Simulation summary

According to DFT (r2SCAN), wolframite-type ScTaO4 (remark: doubtful: it includes the strain energy of another functional's geometry) has an enthalpy of formation of -3.5 eV atom⁻¹. According to SevenNet-0 (machine-learned potential), CoCu3 (Pm-3m, #221) has a bulk modulus B_0 of 157 GPa. According to DFT (PBE), the (110) surface of WMo6 (C2/m) (8.7 Å film) has a ⟨d_NN⟩ of 2.609 Å, a film thickness t from the outermost nuclear positions of 7.649 Å and a smallest interatomic separation of 2.519 Å. According to DFT (PBEsol), a neutral vacancy on the N sublattice (next to 3 Sc and 3 Y) in Y2Sc3N5 (C2/m, #12) (relative to the pure elements, supercell of 30 atoms) has an E_f of 3.4 eV. According to PBE+D3(BJ), HfTaS2Se2 (Pm, #6) has an average volume per atom of 21 A^3/atom. At the r2SCAN+D3(BJ) level, a Nb substitutional on Zr (site 1 of 2) in HfZr3O8 (I-42m, #121) (1 in every 12 substituted) shows a total spin magnetic moment of the cell of 1 μ_B. According to DFT (PBE), the (010) facet of Nb2WCN2 (Amm2, #38) (8.8 Å slab) has a work function Φ of 4.2 eV. According to HSEsol, the (11-20) facet of Mg2SSe (P3m1, #156) (10.3 Å slab) has a calculated E_g (direct) of 3.824 eV.